Calculated properties

r2SCAN+rVV10 run on (001)-oriented SrMoO₃/P4mm-PbTiO₃/SrMoO₃ heterostructure with MoO₂-terminated electrodes under short-circuit boundary conditions, thickness 17 cation planes, terminated by PbO, SrMoO₃ in the cubic perovskite structure strained to match the ferroelectric, abrupt junctions, single-domain state (remark: not checked against measurements) finished: out-of-plane strain at the film centre with respect to bulk constrained to the same in-plane lattice = -2.4 %, average out-of-plane polar off-centering of cations relative to anions in the bulk = 0.41 Å
optB88-vdW//rev-vdW-DF2 run on SiCl3N(CH3)2 adsorbed on Si-terminated IrSi(011) (axes b < a < c) (remark: the same calculation in rev-vdW-DF2 missed its lab check on binding energies) finished: Gibbs free energy change on adsorption (harmonic) at 200 °C and 10 Pa = 0.34 eV, Gibbs free energy change on adsorption (harmonic) at 300 °C and 10 Pa = 0.63 eV, Gibbs free energy change on adsorption (harmonic) at 400 °C and 10 Pa = 0.92 eV
rev-vdW-DF2 run on (CH3)3CNH2 adsorbed on Mo(321) (remark: this method missed its lab check on binding energies) finished: Gibbs free energy change on adsorption (harmonic) at 200 °C and 10 Pa = -0.22 eV, Gibbs free energy change on adsorption (harmonic) at 300 °C and 10 Pa = 0.04 eV, Gibbs free energy change on adsorption (harmonic) at 400 °C and 10 Pa = 0.31 eV
RPBE//rev-vdW-DF2 run on the reaction Al(N(CH3)2)2Cl* → Al(N(CH3)2)Cl* + N(CH3)2* on Al/Ir-terminated IrAl(110) (remark: this method puts whole depositions too far uphill) finished: reaction energy relative to isolated adsorbed species, without coadsorbate interactions = 0.08 eV
r²SCAN run on amorphous In-Ga-Zn oxide (In:Ga:Zn = 1:3:2), Zn atom (bonded to 4 O; 3.36 Å from the defect) at an O vacancy holding one H (charge -1; as H on metal; the missing O was bonded to 1 In and 2 Ga; nearest metals Ga at 1.5 Å, Ga at 1.7 Å, In at 2.7 Å, Zn at 3.1 Å and In at 3.5 Å) (remark: such values missed their lab check; a learned potential made the glass; metals trap two of the electrons, and in HSE06 such forms are almost never as stable as charge +1) finished: C_Q (e²qQ/h) of ⁶⁷Zn = 51.6 MHz, EFG asymmetry parameter η = 0.43
r²SCAN run on alpha-quartz silicon(IV) oxide in P3₂21, no. 154, Ge_Si-V_Si complex, charge state 0 finished: q_Bader(O) for one atom 4.2 Å from the defect center = -1.63 e, q_Bader(O) for one atom 4.3 Å from the defect center = -1.62 e, q_Bader(Si) for one atom 4.4 Å from the defect center = 3.26 e, q_Bader(Si) for one atom 4.6 Å from the defect center = 3.25 e, q_Bader(Si) for one atom 5.2 Å from the defect center = 3.26 e
HSE06 on r2SCAN geometries run on amorphous InGaZnO4 of low density (5.53 g/cm³), O atom (bonded to 1 Ga and 2 Zn; to 1 Ga and 3 Zn without the defect; 2.86 Å from the defect) at interstitial H (charge -1; as a hydroxyl; nearest metals Zn at 2.3 Å, Zn at 2.4 Å, Ga at 3.0 Å, In at 3.0 Å and Zn at 3.0 Å) (remark: such values missed their lab check; a learned potential made the glass; metals trap two of the electrons, and in HSE06 such forms are almost never as stable as charge +1; includes a lasting rearrangement of the glass) finished: NQCC C_Q for ¹⁷O = 5.01 MHz
r²SCAN run on Ir (iridium) in Fm-3m, no. 225, isotropic in-plane tensile strain, (100) orientation, out-of-plane lattice spacing optimized (remark: past the first instability in r2SCAN) finished: Ir–Ir bond length (most elongated bond, biaxial strain ε = 8%) = 2.935 Å, Ir–Ir bond length (most elongated bond, biaxial strain ε = 10%) = 2.990 Å, Ir–Ir bond length (most elongated bond, biaxial strain ε = 11.2%) = 3.021 Å, Ir–Ir bond length (most elongated bond, biaxial strain ε = 12%) = 3.044 Å, Ir–Ir bond length (most elongated bond, biaxial strain ε = 12.5%) = 3.057 Å, Ir–Ir bond length (most elongated bond, biaxial strain ε = 13%) = 3.071 Å